Computed values

Calculations on the FeSi(110) (P213)/ZnS(110) (F-43m) interface with r2SCAN+rVV10 yield an ideal work of separation of 1.23 J m-2, a minimum atom–atom distance between film and substrate of 2.12 angstrom and a dipole potential step across the interface of 0.378 eV.